PBEsol ΔSCF on r²SCAN geometries predicts that the vacancy-scandium pair (V_N–Sc_Al) in 2H-AlN (charge +1, atom: Sc with 4 N at 2.02 to 2.88 Å, part of the defect) (remark: such values missed their lab check, which had only other elements) has a core-level Sc 2p binding-energy shift (relative to Sc on Al's site at charge 0) of 0.73 eV. HSE06 ΔSCF on r²SCAN geometries gives Sc on Ga's site next to Si on Ga's site in wurtzite GaN in P63mc (charge +1, atom: Sc with 4 N at 2.04 to 2.12 Å, part of the defect) (remark: such values missed their lab check, which had only other elements) a core-level Sc 2p binding-energy shift (relative to Sc on Ga's site at charge 0) of 0.57 eV. PBEsol ΔSCF on r²SCAN geometries predicts that the tantalum-scandium pair (Ta_Hf–Sc_Hf) in baddeleyite-type HfO2 (charge 0, atom: Sc with 7 O at 2.05 to 2.30 Å, part of the defect) (remark: such values missed their lab check, which had only other elements) has a core-level Sc 2p binding-energy shift (relative to Sc on Hf's site at charge -1) of 0.30 eV. HSE06 ΔSCF on r²SCAN geometries predicts that the vacancy-fluorine pair (V_Sc–F_O) in bixbyite O3Sc2 (charge -2, on the Sc site with 6 O at 2.12 Å, atom: Sc with 5 O at 1.97 to 2.18 Å and 1 F at 2.24 Å, 2.2 Å from the defect) (remark: such values missed their lab check, which had only other elements) has a core-level Sc 2p binding-energy shift (relative to the same site in the perfect crystal) of -0.46 eV and a core-level Sc 2p binding-energy shift (relative to the mean over Sc's sites in the perfect crystal) of -0.49 eV. PBEsol ΔSCF on r²SCAN geometries predicts that the scandium-magnesium pair (Sc_Zr–Mg_Zr) in monoclinic O2Zr in P2_1/c, monoclinic (charge -1, atom: Sc with 6 O at 2.08 to 2.26 Å, part of the defect) (remark: such values missed their lab check, which had only other elements) has a core-level Sc 2p binding-energy shift (relative to Sc on Zr's site at charge -1) of 0.02 eV.